Calculated properties

compound, system, method, remark, binding energy E_b of the carbon 1s level with respect to the vacuum level of the surface without adsorbates (calibrated to one measured line) [eV]
amorphous SiO2 with 4.1 OH groups/nm², "C atom (in C2H6ClSi; bonded to 3 H and Si; one of 2 alike) of the adsorbed product of the step O-H* + SiMe3Cl → O-SiMe2Cl* + CH4, coverage 0.69 × 10¹⁴ cm⁻²", r2SCAN ΔSCF on r2SCAN+rVV10 geometries, "its lab check passed, but had no case like this; one small patch, and a learned potential made the glass; the surface is metastable, as it has a lower form; the product may have lower forms", 290.16